Simulation summary

Compound & Symmetry & System & Theory & Remark & Result \\
\hline
gaseous MoOCl & - & name: chlorooxomolybdenum & B2GP-PLYP-D3(BJ)//ωB97X-D3(BJ) & the doublet is spin-contaminated, so the true gap may differ much & relative electronic energy of the doublet state (quartet = 0) 0.46 eV \\
atomic Cl adsorbed on Si(100)-(2×1), with one Cl on each dimer atom & - & coverage 0.85 per nm² & rev-vdW-DF2//r²SCAN+rVV10 & not checked against measurements; a bond of the surface opens & adsorption energy (negative if bound) -1.57 eV; ΔE_ads relative to ½ Cl2(g) -0.15 eV \\
free-standing HfO2 slab (parent phase: polar orthorhombic Pca21, orientation: (101), cation layers: 8) & - & polar axis c, with 1 × (O replaced by 2 Cl) on each face per 36 Å² cell, faces named by its polarization as cut & r²SCAN on r²SCAN+rVV10 geometries & not checked against measurements; the film left that phase as it relaxed, and what it became depends on the search & excess energy normalised to surface area, averaged over both sides, taking the crystal and free HCl and H2O at 0 K as zero 0.679 J m-2; relative energy ΔE with the bulk m-phase (P21/c) and isolated HCl and H2O at 0 K as reference states 254.6 meV per cation; ΔE per O → 2 Cl exchange vs. the bare slab (HCl in, H2O out, negative if favorable) -3.223 eV; difference in vacuum energy level, positively poled face minus negatively poled face -0.01 eV \\
Mg–Mg pair (neutral atoms, isolated) & - & lowest electronic state found, relative to the separate atoms & scalar-relativistic LDA & not checked against measurements & interaction energy at a separation of 0.35 Å 966.4 eV; interaction energy at a separation of 0.4 Å 692.8 eV; interaction energy at a separation of 0.45 Å 516.4 eV; interaction energy at a separation of 0.5 Å 400.1 eV; interaction energy at a separation of 0.6 Å 263.2 eV; interaction energy at a separation of 0.7 Å 160.3 eV \\
SiON wet-etch step in which HF and H3O⁺ jointly cleave the Si-O bond of the model cluster Si(NH2)3-OSiH3 in water & - & 3 further explicit waters, etchant at 1 mol/L, its parts already together, associative path & LC-ωPBE-D3(BJ)/SMD//B3LYP-D4 & this method missed its lab check & Gibbs free energy of the fourth intermediate (adduct) relative to the separated reactants at 25 °C -89.2 kJ mol⁻¹; ΔG‡ of TS5 measured from the separated reactants (H-transfer step, 25 °C) -79.2 kJ mol⁻¹; Gibbs free energy at 25 °C of adduct intermediate Int5 referenced to the infinitely separated reactants -78.4 kJ mol⁻¹; ΔG‡ of the Si-O bond-breaking transition state TS6 with respect to the separated reactants at 25 °C -70.5 kJ mol⁻¹; Gibbs free energy of the product complex relative to the separated reactants at 25 °C -152.9 kJ mol⁻¹ \\
amorphous InGaZnO4 (a-InGaZnO4) & - & Zn atom (bonded to 4 O; 3.37 Å from the defect) at an O vacancy (charge 0; the missing O was bonded to 1 In and 2 Ga; nearest metals Ga at 1.6 Å, Ga at 1.8 Å, In at 2.3 Å, Zn at 2.9 Å and Zn at 3.0 Å) & LAK on r²SCAN geometries & such values missed their lab check; a learned potential made the glass; the sign means little, as η is near 1 & zinc-67 quadrupolar coupling C_Q -30.5 MHz \\
surface-bound O2 on silicon-terminated C54-TiSi2(111) & - & - & detailed balance with unit sticking on optB88-vdW//rev-vdW-DF2 & the same calculation in rev-vdW-DF2 missed its lab check on binding energies; some starts fell apart, so it may be short-lived & lg(k_des/s⁻¹) at T = 200 °C -10.3; lg(k_des/s⁻¹) at T = 300 °C -5.7; lg(k_des/s⁻¹) at T = 400 °C -2.5 \\
H-covered Si(001)-2×1, with one C atom in the nearest like top site that isn't bonded to the site & - & reaction H* + H* → H2(g) (recombinative desorption) at the two atoms of one dimer (Si-H and Si-H), 2.36 nm² cell & r²SCAN+rVV10 & - & R(H-H) in the transition-state geometry, new bond 0.95 Å; R(Si-H) in the transition-state geometry, shorter of the two bonds broken 1.69 Å; TS bond length of the longer of the two Si–H bonds that are cleaved 2.15 Å; lower bound on the TS imaginary frequency 780 1/cm \\
gas-phase ion-pair formation e⁻ + TaF4(NHtBu) → TaF3(NHtBu)⁺ + F⁻ + e⁻ & - & - & r²SCAN-D4//ωB97X-D3(BJ) & not checked against measurements & thermochemical threshold Eth(0 K) 9.08 eV \\
zinc-blende GaAs & F-43m, #216 & Sn dopant on an As site (SnAs), charge -1, atom: As with 4 Ga at 2.43 to 2.46 Å, 4.1 Å from the defect & HSE06 ΔSCF on r²SCAN geometries & such values missed their lab check; one k-point can split like atoms by about 0.3 eV & ΔBE(As 3d) vs. defect-free bulk -0.28 eV \\
SrTl & Pm-3m & r2SCAN structure & r²SCAN + SOC + Boltzmann transport with a constant mean free path & the same calculation in r2SCAN missed its lab check & ordinary RH at 295 K (low-field limit, negative if electron-like) 0.146 ×10⁻¹⁰ m³/C \\
gas-phase DI channel e⁻ + GeCl3 → 2e⁻ + GeCl2⁺ + Cl & - & - & B2GP-PLYP-D3(BJ)//ωB97X-D3(BJ) & not checked against measurements & thermochemical threshold Eth(0 K) 11.99 eV \\
clean Si(001)-2×1, with one P atom in the nearest like top site that isn't bonded to the site & - & reaction PH3(g) → PH2* + H* (dissociative adsorption) at the two atoms of one dimer (bare Si and bare Si), 2.36 nm² cell & rev-vdW-DF2//r²SCAN+rVV10 & not checked against measurements; the adsorbed state is at another site & energy of adsorption before reaction, with negative values for bound states -1.15 eV \\
amorphous In-Ga-Zn oxide (In:Ga:Zn = 3:1:1) & - & Zn atom (bonded to 4 O; 2.63 Å from the defect) at interstitial H (charge +1; as a hydroxyl; nearest metals Ga at 2.5 Å, Zn at 2.6 Å, In at 2.7 Å, In at 2.9 Å and In at 3.1 Å) & r²SCAN & not checked against measurements; a learned potential made the glass; without the cell's charged background, about 0.2 eV higher per unit of positive charge; with the core hole its sign may differ & ΔEB(Zn 1s, initial state) with respect to the pristine-film Zn average 0.05 eV; initial-state chemical shift of the Zn 1s XPS binding energy from the same atom's defect-free value 0.02 eV \\
a-SiO2 with OH coverage of 4.1 nm⁻² & - & O atom (in C4H11O2Si; bonded to C and Si) of the adsorbed product of the step O-Si(nPr)(OMe)2* + H2O → O-Si(nPr)(OH)(OMe)* + MeOH (earlier: Si(nPr)(OMe)3 binds at O-H and loses OMe as MeOH), coverage 0.69 per nm² & PBEsol ΔSCF on r²SCAN+rVV10 geometries & not checked against measurements; one small patch, and a learned potential made the glass; the surface is metastable, as it has a lower form; the product may have lower forms & core-level O 1s binding-energy shift (relative to O bonded to C and Si in gaseous Si(nPr)(OMe)3) -0.09 eV \\
bixbyite In2O3 & Ia-3, #206 & N dopant on an O site adjacent to a F dopant on an O site (NO–FO), charge +1, spin 1/2, about C1 symmetry & DD-PBE0 on HSE06 geometries & - & total spin population on the F atoms 0.01 electrons; total spin population on the In atoms 0.00 electrons; total spin population on the N atoms 0.86 electrons; total spin population on the O atoms 0.13 electrons \\
non-crystalline In–Ga–Zn oxide with [In]:[Ga]:[Zn] = 2:1:2 & - & O atom (bonded to 1 In, 1 Ga and 2 Zn; 3.05 Å from the defect) at interstitial H (charge +1; as a hydroxyl; nearest metals Zn at 2.5 Å, Zn at 2.5 Å, Zn at 2.5 Å, In at 2.6 Å and In at 2.7 Å) & LAK on r²SCAN geometries & such values missed their lab check; a learned potential made the glass; the structure isn't a minimum in HSE06 & ¹⁷O NMR quadrupolar coupling parameter C_Q -1.70 MHz \\
gas-phase dissociation TaCl4(OPh) → TaCl4 + OPh & - & - & ωB97M-V//ωB97X-D3(BJ) & not checked against measurements & D_0 3.16 eV \\
alpha-Al2O3 & - & C interstitial (C_i) & DD-RSH-CAM & a lower state may be missing; the host's gap may be too wide; this method missed its lab check & (-1/-2) CTL above the VBM 6.77 eV; (-1/-2) CTL below the CBM 3.21 eV \\
W & Pm-3n, #223 & [100](001) slip, between atomic planes 1.26 Å apart & PBEsol on r²SCAN geometries & not checked against measurements & unstable stacking-fault energy, relaxed only along the normal 3581 mJ/m² \\
Al3Ta & I4/mmm, #139 & Al on the Ta site (AlTa), D022 structure & r²SCAN + dilute-defect thermodynamics with r²SCAN vibrations & not checked against measurements & lg cd at thermal equilibrium, 400 °C, stoichiometric material, cd per lattice site -16.8; log₁₀ of the thermal-equilibrium defect concentration per lattice site at 400 °C for an 0.2 at.% Al excess -6.9; log₁₀ of the thermal-equilibrium defect concentration per lattice site at 400 °C for an 0.2 at.% Ta excess -24.2 \\
perovskite SrTiO3 with 1 N and 1 F both substituting for O per 8 formula units & - & lowest arrangement found, stress-free, space group P1, pseudocubic axes a ≤ b ≤ c & PBEsol on r²SCAN+rVV10 geometries & not checked against measurements; its symmetry isn't settled & average BEC of O along a -3.31 e; average Born effective charge of O along the b axis -3.32 e; site-averaged BEC of O along c -2.87 e; average BEC of N along a -1.91 e; average Born effective charge of N along the b axis -1.91 e; site-averaged BEC of N along c -6.28 e \\
Si–C scission (cluster: SiF3-CH3, model for: low-k OSG, etchant: aq. OH⁻) & - & 6 further explicit waters, etchant at 1 mol/L, associative path & ωB97M-V/SMD//B3LYP-D4 & this method missed its lab check & electronic part (gas phase) of the Gibbs activation barrier at 25 °C 145.9 kJ mol⁻¹; solvation contribution to the Gibbs free energy of activation (implicit solvent, 25 °C) 1.6 kJ mol⁻¹; zero-point component ΔE_ZPE of the Gibbs activation energy at 25 °C -12.5 kJ mol⁻¹; thermal enthalpy correction to ΔG‡ (excluding ZPE) at 25 °C -2.6 kJ mol⁻¹; −TΔ‡S (25 °C) 6.6 kJ mol⁻¹ \\
monoclinic (P21/c) ZrO2 with Al on 6.25% of the cation sites, Si on 3.12% of the cation sites and compensating vacancies on 1.56% of the O sites & - & stress-free, one quasi-random Zr29Al2SiO63 cell & r²SCAN+rVV10 & not checked against measurements; the monoclinic phase is strongly distorted & mean high-frequency relative permittivity 4.69 \\